{"compound": "Hg2Be3Se3Te2", "space_group": "Cm", "method": "HISS+SOC", "computed energy gap [eV]": 1.55}
{"compound": "Ir5Pt3", "space_group": "P4/mmm", "system": "at 5 GPa", "method": "PBEsol", "DOS within ~0.2 eV of EF [states/eV per atom]": 1.224}